Computed values

orthorhombic WBi3 in Pnma by r2SCAN+rVV10 -> net magnetic moment 0.00 μB per atom
cubic TaCo3Ru4 in Im-3m by r²SCAN -> largest atomic moment 2.33 μB, magnetisation 1.21 T, size of the spin polarisation at Fermi level 41 %, lead of parallel spins over the best other order 62 meV per magnetic atom
monoclinic SiTeS in Cc by HSE -> calculated least direct gap 2.83 eV
triclinic Y4Zr3O12 in P-1 by r²SCAN -> shear modulus 81 GPa, Young's modulus 210 GPa